Simulation summary

BiSbTe<sub>3</sub>, atomically thin sheet, uniaxially strained in-plane by -1.5%, normal to a shortest lattice vector / DFT (PBEsol) / theoretical lowest direct bandgap: 0.940 eV
CoP<sub>4</sub> in Immm, at 6 gigapascals / DFT (PBEsol) / cell volume per atom: 13 Å³/atom
Mg<sub>3</sub>MnO<sub>6</sub>Zn<sub>2</sub> in P3m1 / DFT (PBEsol) (remark: not the ground state) / magnetization M: 0.4 μB/atom
CGe<sub>3</sub> in P-4m2 / DFT (PBEsol) / cell volume per atom: 17 Å³/atom
AuLa<sub>4</sub>LiO<sub>8</sub> in Cmmm / DFT-LDA / electron effective mass m*: 0.54 m0
C<sub>5</sub>GeSn<sub>6</sub> in Pmm2 / DFT (PBE) / density of states within about 0.4 eV of the Fermi energy: 0.065 states/eV per atom
AlO<sub>4</sub>Ta in C2/c, +2.25% (001) biaxial strain, out-of-plane dimension fixed / DFT (PBEsol) / mean nearest-neighbour distance: 1.865 angstrom / shortest Al–neighbor distance in the first coordination shell: 1.831 angstrom / d<sub>max</sub> from Al to its first coordination shell: 1.855 angstrom
ordered Mg<sub>0.5</sub>Zn<sub>0.5</sub>O in P3m1, under biaxial strain of +1.5% in the (11-20) plane / HSE06@PBE / theoretical band gap: 3.3 eV; vs experimental value: Mg0.5Zn0.5O (alloy): band gap = 4.5 eV (film, metastable solid solution)
GeScSiV in Pmc2<sub>1</sub>, under biaxial strain of -0.8% in the (100) plane / PET-MAD-S 1.6 (machine-learned potential) / strain energy per atom: 1.448 meV/atom / average in-plane stress (tensile positive): -1.831 GPa
Fe<sub>2</sub>Y in Fd-3m / DFT (PBEsol) / density ρ: 7.325 g/cc / mean nearest-neighbour distance: 2.669 angstrom / lattice constant a: 7.139 angstrom / ⟨d⟩ from the Y site to its 16 NNs: 2.992 angstrom; vs experimental value: a = 7.363 Å (MgCu2 type (C15))
ordered As<sub>2</sub>Se<sub>1.5</sub>S<sub>1.5</sub>, atomically thin sheet, -1% uniaxial strain along the shortest lattice vector / DFT (PBE) (remark: doubtful) / EA: 3.7 eV
O<sub>6</sub>Si<sub>2</sub>Sn in C222, +3% uniaxial deformation along [010] / rigid-ion Morse (force field) / cell volume per atom: 17 Å³/atom
PbZnSSe in R3m / PET-OMAD-S (machine-learned potential) / E<sub>form</sub>: -0.5 eV/atom
beta-SeSn, under biaxial strain of +1% in the (010) plane / B3LYP / theoretical band gap: 1.3 eV; vs experimental value: unstrained SeSn (phase not stated): band gap = 0.9 eV (indirect, bulk)
Al<sub>2</sub>GaIn<sub>2</sub>Sb<sub>5</sub> in C2 / DFT (PBEsol) / electron effective mass m*: 0.03 m0
H<sub>2</sub>NiO<sub>2</sub> in P-3m1, at 2 gigapascals / rSCAN / magnetization M: 0.4 μB/atom
CoFeNiPt in Pmmm, under biaxial strain of +2% in the (001) plane / PET-OMat-S (machine-learned potential) / cell volume per atom: 13 Å³/atom
Cd6S2Se3Te in P3m1 / MACE-MPA-0 (machine-learned potential) / bulk modulus: 40 GPa
GeMgO<sub>2</sub> in C2/m, at 20 gigapascals / GLLB-SC / m<sub>h</sub>* (harmonic average over directions): 0.719 m0
CdO<sub>6</sub>Sn<sub>2</sub>Zn in R3 / DFT (PBE) / m<sub>h</sub>* (harmonic average over directions): 2.737 m0
ordered TiS<sub>1.25</sub>Se<sub>0.75</sub> in P3m1 / PBE+D3(BJ) / density ρ: 4.226 g/cc / mean nearest-neighbour distance: 2.470 angstrom / lattice constant a: 3.363 angstrom / cell parameter along the c axis: 23.61 angstrom / ⟨d⟩ from the Ti site to its 6 NNs: 2.477 angstrom
ordered Ge<sub>0.375</sub>Si<sub>0.625</sub> in Cm, +3% uniaxial deformation along [100] / DFT (PBEsol) / cell volume per atom: 21 Å³/atom
GaZn in P4/mmm / r2SCAN meta-GGA / E<sub>form</sub>: 0.1 eV/atom
Cu<sub>2</sub>O in Pn-3m, shear strain of +6.75% between the [001] and [110] directions / revPBE / theoretical lowest direct bandgap: 0.332 eV; vs experimental value: unstrained Cu2O (Pn-3m): band gap = 2.1 eV (298 K)
MoRu<sub>3</sub> in P3m1 / r2SCAN meta-GGA / lattice constant a: 2.727 angstrom / cell parameter along the c axis: 35.00 angstrom / density ρ: 11.76 g/cc / mean nearest-neighbour distance: 2.667 angstrom / shortest Mo–neighbor distance in the first coordination shell: 2.697 angstrom / d<sub>max</sub> from Mo to its first coordination shell: 2.943 angstrom
MnPbTe<sub>2</sub> in C2/m, with the lattice vectors of CaMnTe<sub>2</sub> / DFT (PBE) / mean nearest-neighbour distance: 2.978 angstrom / ⟨d⟩ from the Pb site to its 6 NNs: 3.226 angstrom
ordered ZnS<sub>0.6</sub>Se<sub>0.4</sub> in Cm / DFT-LDA / cell volume per atom: 20 Å³/atom
perovskite F<sub>3</sub>KNi, under biaxial strain of -1.5% in the (001) plane / r2SCAN meta-GGA / magnetization M: 0.0 μB/atom
CaCrO<sub>6</sub>Y<sub>2</sub> in R-3, under biaxial strain of -2% in the (0001) plane / PET-OMat-S (machine-learned potential) / cell volume per atom: 13 Å³/atom
InAlAsSb in Pmm2 / DFT-LDA / cell volume per atom: 28 Å³/atom
KLaO<sub>6</sub>Ti<sub>2</sub> in Fm-3m / r2SCAN meta-GGA (remark: doubtful) / m<sub>h</sub>* (harmonic average over directions): 1.246 m0
Ba<sub>3</sub>O<sub>7</sub>Pb<sub>2</sub> in I4/mmm / DFT (PBEsol) / E<sub>form</sub>: -2.0 eV/atom